Formula; Space group; Functional; Total magnetic moment per atom [μB/atom]
LaAuO3; Ama2; r²SCAN; 0.0